First-principles data

We ran SCAN on MoZrN2 (R-3m) and found that its density of states within about 0.2 eV of the Fermi level is 0.492 states/eV per atom and its mean Fermi velocity is 5.020 10⁵ m/s.